{"formula": "4H-SiC", "sg": "P63mc", "case": "Na on Si's site, 4H polytype, quasi-cubic (k) Si site, neutral, 3 unpaired electrons", "xc": "r²SCAN", "Na displacement from the ideal lattice site [Å]": 0.05}